Calculated properties

KMn2As2 (I4/mmm)
functional: r2SCAN
net spin moment: 0.00 μB per atom

BeGaAsTe (R3m)
functional: r2SCAN
net spin moment: 0.00 μB per atom